When Zn₂Pd₉Ti [No. 123] is calculated with r2SCAN, the unscreened plasma energy of free electrons is 4.32 eV, the least unscreened plasma energy over polarisations is 3.17 eV, the plasmonic quality −ε1/ε2 at 633 nm is 0.24, the sunlight absorbed by an opaque piece is 35 %, the daylight through a 10 nm film is 15 % and the width of hyperbolic range is 0.00 eV.
When Ga₈Ag₂Cu [No. 71] is calculated with r2SCAN, the unscreened plasma energy of free electrons is 6.71 eV, the least unscreened plasma energy over polarisations is 5.10 eV, the lowest plasmon is 13.22 eV, the plasmonic quality −ε1/ε2 at 633 nm is 1.1, the sunlight absorbed by an opaque piece is 19 % and the daylight through a 10 nm film is 12 %.
We ran r2SCAN on GaPdZr [No. 194] and found that its unscreened plasma energy of free electrons is 3.86 eV, its least unscreened plasma energy over polarisations is 3.39 eV, its lowest plasmon is 14.79 eV, its sunlight absorbed by an opaque piece is 43 %, its daylight through a 10 nm film is 25 % and its width of hyperbolic range is 0.00 eV.
We ran r2SCAN on AlPdMg₂Ba [No. 123] and found that its unscreened plasma energy of free electrons is 2.71 eV, its least unscreened plasma energy over polarisations is 2.59 eV, its lowest plasmon is 10.23 eV, its sunlight absorbed by an opaque piece is 52 %, its daylight through a 10 nm film is 23 % and its width of hyperbolic range is 0.00 eV.
When InPd₂La [No. 194] is calculated with r2SCAN, the unscreened plasma energy of free electrons is 4.76 eV, the least unscreened plasma energy over polarisations is 3.49 eV, the lowest plasmon is 11.32 eV, the plasmonic quality −ε1/ε2 at 633 nm is 0.74, the sunlight absorbed by an opaque piece is 40 % and the daylight through a 10 nm film is 51 %.
When Ba2Pt6GeSi [C2/m] is calculated with r2SCAN, the unscreened plasma energy of free electrons is 3.42 eV, the least unscreened plasma energy over polarisations is 2.93 eV, the lowest plasmon is 11.96 eV, the sunlight absorbed by an opaque piece is 45 %, the daylight through a 10 nm film is 23 % and the width of hyperbolic range is 0.00 eV.
When ScNi4Ga8 [I4/mmm] is calculated with r2SCAN, the unscreened plasma energy of free electrons is 4.57 eV, the least unscreened plasma energy over polarisations is 4.18 eV, the lowest plasmon is 15.36 eV, the sunlight absorbed by an opaque piece is 41 %, the daylight through a 10 nm film is 21 % and the width of hyperbolic range is 0.00 eV.
When ZnAu₁₀Mg₆ [No. 162] is calculated with r2SCAN, the unscreened plasma energy of free electrons is 6.21 eV, the least unscreened plasma energy over polarisations is 6.11 eV, the plasmonic quality −ε1/ε2 at 633 nm is 2.0, the sunlight absorbed by an opaque piece is 18 %, the daylight through a 10 nm film is 29 % and the width of hyperbolic range is 0.00 eV.
We ran r2SCAN on HfScAs₂ [No. 166] and found that its unscreened plasma energy of free electrons is 5.11 eV, its least unscreened plasma energy over polarisations is 4.88 eV, its lowest plasmon is 18.70 eV, its sunlight absorbed by an opaque piece is 53 %, its daylight through a 10 nm film is 40 % and its width of hyperbolic range is 0.00 eV.
When Zn₁₁RhSc [No. 12] is calculated with r2SCAN, the unscreened plasma energy of free electrons is 4.45 eV, the least unscreened plasma energy over polarisations is 4.30 eV, the lowest plasmon is 12.70 eV, the plasmonic quality −ε1/ε2 at 633 nm is 0.34, the sunlight absorbed by an opaque piece is 34 % and the daylight through a 10 nm film is 24 %.
We ran r2SCAN on Ca2Pd9Bi [P4/mmm] and found that its unscreened plasma energy of free electrons is 3.35 eV, its least unscreened plasma energy over polarisations is 3.08 eV, its plasmonic quality −ε1/ε2 at 633 nm is 0.02, its sunlight absorbed by an opaque piece is 42 %, its daylight through a 10 nm film is 22 % and its width of hyperbolic range is 0.00 eV.
When ZnIrRh₂ [No. 123] is calculated with r2SCAN, the unscreened plasma energy of free electrons is 6.21 eV, the least unscreened plasma energy over polarisations is 5.23 eV, the plasmonic quality −ε1/ε2 at 633 nm is 0.33, the sunlight absorbed by an opaque piece is 26 %, the daylight through a 10 nm film is 11 % and the width of hyperbolic range is 0.00 eV.
When Ga₇Ba [No. 12] is calculated with r2SCAN, the unscreened plasma energy of free electrons is 4.69 eV, the least unscreened plasma energy over polarisations is 3.63 eV, the lowest plasmon is 12.14 eV, the plasmonic quality −ε1/ε2 at 633 nm is 0.35, the sunlight absorbed by an opaque piece is 30 % and the daylight through a 10 nm film is 13 %.
When Au₃MgCa₂Ge₄ [No. 115] is calculated with r2SCAN, the unscreened plasma energy of free electrons is 4.26 eV, the least unscreened plasma energy over polarisations is 3.26 eV, the lowest plasmon is 13.99 eV, the sunlight absorbed by an opaque piece is 42 %, the daylight through a 10 nm film is 32 % and the width of hyperbolic range is 0.00 eV.
We ran r2SCAN on Zr₂HfScO [No. 123] and found that its unscreened plasma energy of free electrons is 4.10 eV, its least unscreened plasma energy over polarisations is 3.77 eV, its lowest plasmon is 8.47 eV, its plasmonic quality −ε1/ε2 at 633 nm is 0.08, its sunlight absorbed by an opaque piece is 40 % and its daylight through a 10 nm film is 20 %.
We ran r2SCAN on In₅PdHf [No. 123] and found that its unscreened plasma energy of free electrons is 4.97 eV, its least unscreened plasma energy over polarisations is 3.81 eV, its lowest plasmon is 12.02 eV, its plasmonic quality −ε1/ε2 at 633 nm is 0.14, its sunlight absorbed by an opaque piece is 35 % and its daylight through a 10 nm film is 17 %.
When Zn₂LaCa [No. 225] is calculated with r2SCAN, the unscreened plasma energy of free electrons is 4.57 eV, the lowest plasmon is 11.64 eV, the plasmonic quality −ε1/ε2 at 633 nm is 0.19, the sunlight absorbed by an opaque piece is 38 %, the daylight through a 10 nm film is 24 % and the mean interband ε2 from 800 to 2500 nm is 26.
When ScZrRhCu [F-43m] is calculated with r2SCAN, the unscreened plasma energy of free electrons is 4.54 eV, the lowest plasmon is 13.20 eV, the plasmonic quality −ε1/ε2 at 633 nm is 0.14, the sunlight absorbed by an opaque piece is 42 %, the daylight through a 10 nm film is 41 % and the mean interband ε2 from 800 to 2500 nm is 40.
We ran r2SCAN on Sn₂Au₂Ca₃ [No. 12] and found that its unscreened plasma energy of free electrons is 3.36 eV, its least unscreened plasma energy over polarisations is 2.20 eV, its lowest plasmon is 11.65 eV, its sunlight absorbed by an opaque piece is 49 %, its daylight through a 10 nm film is 24 % and its width of hyperbolic range is 0.17 eV.
When V4ZnGaC2 [P-6m2] is calculated with r2SCAN, the unscreened plasma energy of free electrons is 2.82 eV, the least unscreened plasma energy over polarisations is 1.75 eV, the lowest plasmon is 14.34 eV, the sunlight absorbed by an opaque piece is 45 %, the daylight through a 10 nm film is 21 % and the width of hyperbolic range is 0.00 eV.
When Pt₄MgLa₂Si₃ [No. 115] is calculated with r2SCAN, the unscreened plasma energy of free electrons is 3.96 eV, the least unscreened plasma energy over polarisations is 2.27 eV, the lowest plasmon is 15.33 eV, the plasmonic quality −ε1/ε2 at 633 nm is 0.13, the sunlight absorbed by an opaque piece is 43 % and the daylight through a 10 nm film is 39 %.
We ran r2SCAN on ThCr2Si2-type Ru₂BaAs₂ and found that its unscreened plasma energy of free electrons is 2.98 eV, its least unscreened plasma energy over polarisations is 2.31 eV, its lowest plasmon is 12.70 eV, its sunlight absorbed by an opaque piece is 54 %, its daylight through a 10 nm film is 33 % and its width of hyperbolic range is 0.00 eV.
We ran r2SCAN on Heusler AlHfPd₂ [No. 225] and found that its unscreened plasma energy of free electrons is 4.88 eV, its lowest plasmon is 13.77 eV, its plasmonic quality −ε1/ε2 at 633 nm is 0.53, its sunlight absorbed by an opaque piece is 44 %, its daylight through a 10 nm film is 49 % and its mean interband ε2 from 800 to 2500 nm is 30.
We ran r2SCAN on Ag₂Pd₉Sc [No. 123] and found that its unscreened plasma energy of free electrons is 4.63 eV, its least unscreened plasma energy over polarisations is 4.39 eV, its lowest plasmon is 8.03 eV, its plasmonic quality −ε1/ε2 at 633 nm is 0.46, its sunlight absorbed by an opaque piece is 34 % and its daylight through a 10 nm film is 25 %.
When Y2Cu4SnGe3 [P-4m2] is calculated with r2SCAN, the unscreened plasma energy of free electrons is 4.53 eV, the least unscreened plasma energy over polarisations is 3.32 eV, the lowest plasmon is 15.06 eV, the sunlight absorbed by an opaque piece is 43 %, the daylight through a 10 nm film is 21 % and the width of hyperbolic range is 0.00 eV.
We ran r2SCAN on GaAg₄Mg₃ [No. 139] and found that its unscreened plasma energy of free electrons is 6.97 eV, its least unscreened plasma energy over polarisations is 5.98 eV, its lowest plasmon is 8.85 eV, its plasmonic quality −ε1/ε2 at 633 nm is 0.38, its sunlight absorbed by an opaque piece is 25 % and its daylight through a 10 nm film is 17 %.
We ran r2SCAN on TaScC [No. 59] and found that its unscreened plasma energy of free electrons is 3.47 eV, its least unscreened plasma energy over polarisations is 1.73 eV, its lowest plasmon is 18.25 eV, its plasmonic quality −ε1/ε2 at 633 nm is 0.14, its sunlight absorbed by an opaque piece is 47 % and its daylight through a 10 nm film is 36 %.
When ZrSc₃C₂Se₂ [No. 156] is calculated with r2SCAN, the unscreened plasma energy of free electrons is 2.82 eV, the least unscreened plasma energy over polarisations is 0.64 eV, the lowest plasmon is 0.97 eV, the interband onset is 0.42 eV, the width of clear window above plasmon is 0.30 eV and the sunlight absorbed by an opaque piece is 62 %.
When IrSrGe [No. 198] is calculated with r2SCAN, the unscreened plasma energy of free electrons is 3.42 eV, the lowest plasmon is 12.97 eV, the sunlight absorbed by an opaque piece is 50 %, the daylight through a 10 nm film is 28 % and the mean interband ε2 from 800 to 2500 nm is 16.
We ran r2SCAN on Ni₃BaGe₂ [No. 12] and found that its unscreened plasma energy of free electrons is 2.86 eV, its least unscreened plasma energy over polarisations is 1.85 eV, its lowest plasmon is 12.51 eV, its plasmonic quality −ε1/ε2 at 633 nm is 0.30, its sunlight absorbed by an opaque piece is 42 % and its daylight through a 10 nm film is 39 %.
When InZn₂Ca [No. 225] is calculated with r2SCAN, the unscreened plasma energy of free electrons is 6.83 eV, the lowest plasmon is 12.22 eV, the plasmonic quality −ε1/ε2 at 633 nm is 1.3, the sunlight absorbed by an opaque piece is 27 %, the daylight through a 10 nm film is 23 % and the mean interband ε2 from 800 to 2500 nm is 34.
When Al₂Ca₆N [No. 139] is calculated with r2SCAN, the unscreened plasma energy of free electrons is 3.47 eV, the least unscreened plasma energy over polarisations is 3.21 eV, the lowest plasmon is 1.10 eV, the width of clear window above plasmon is 0.00 eV, the sunlight absorbed by an opaque piece is 54 % and the daylight through a 10 nm film is 36 %.